Computed values

chalcopyrite magnesium silicon arsenide(110) surface (I-42d), 10.5 Å thick layer by r2SCAN+rVV10 => E_vac − E_CBM 4.27 eV
Hg3STe2(11-20) surface (P3m1), 8.9 Å thick layer by HSE06+D3(BJ) (remark: doubtful: the cells may differ in a second way, such as a distortion that only some of them made, so their differences needn't come from the stated change) => E_vac − E_CBM 4.16 eV
AlBN2 (R3m), (11-20) surface, 5.7 Å film by rSCAN => E_vac − E_CBM 2.45 eV
4H-germanium(0001) surface, 6.7 Å film with H-terminated surfaces by HSEsol => E_vac − E_CBM 3.86 eV
In3PAs2(110) surface (C2221), 17.1 Å thick layer by TPSS => E_vac − E_CBM 3.90 eV
HPbOBr(100) surface (Pnma), 10.9 Å thick layer by r2SCAN => E_vac − E_CBM 3.54 eV
KHS (P21/m), (010) surface, 12.2 Å film by PBEsol => E_vac − E_CBM 1.77 eV
GaTlTeS (R3m), nanosheet, 1L by r2SCAN+SOC (remark: doubtful) => E_vac − E_CBM 4.44 eV